First-principles data

formula; symmetry; theory; undoped thermopower S at 900 K with relaxation time inversely proportional to the DOS [uV/K]
K3BAs2; C2/c; r2SCAN with spin–orbit coupling; -484